Computed values

two-Si-backed N dangling-bond trap near the Si<sub>3</sub>N<sub>4</sub>-on-Si(001) interface, 3.5 Å into the amorphous Si3N4 from interface 2, total charge 0, reaction: N• + H2 → N-H + H | HSE06 (remark: one path at one site in one model; not checked against measurements) | reaction energy from separated reactants to separated products: -0.32 eV
threefold-coordinated Ge with two Si and one Ge neighbours and an unpaired dangling bond, near SiO<sub>2</sub> on relaxed Si<sub>0.25</sub>Ge<sub>0.75</sub>(001), 1.4 Å into the Si0.25Ge0.75 from interface 1, total charge 0, reaction: Ge• + HCl → Ge-Cl + H | r²SCAN+rVV10 (remark: one path at one site in one model; not checked against measurements) | reaction energy from separated reactants to separated products: 1.30 eV
trivalent silicon defect bonded to three oxygen atoms near the interface of SiO<sub>2</sub> on the polar faces of 4H-SiC, 4.6 Å into the amorphous SiO2 from interface 1, the Si face, (0001), of 4H-SiC against SiO2, total charge 0, reaction: Si• + HF → Si-F + H | RPBE (remark: one path at one site in one model; an end point may not be fully relaxed; not checked against measurements) | reaction energy from separated reactants to separated products: -0.58 eV